Simulation summary

When MoSiC<sub>2</sub> in P1 is calculated with GGA-PBEsol (remark: doubtful: it relaxed to a cell whose proportions differ from the given one's by over 8%), the density of states within about 0.4 eV of the Fermi level is 0.407 states/eV per atom.